Computed values

[DFT-r2SCAN] tetragonal Li2PdF6 (lithium palladium fluoride) (P42/mnm, #136): lithium phonon band centre = 338 cm^-1, palladium phonon band centre = 279 cm^-1, fluorine phonon band centre = 325 cm^-1
[DFT-r2SCAN] tetragonal Ag6GeO4(SeO4) (I41/amd, #141): silver phonon band centre = 97 cm^-1, germanium phonon band centre = 277 cm^-1, selenium phonon band centre = 324 cm^-1, oxygen phonon band centre = 424 cm^-1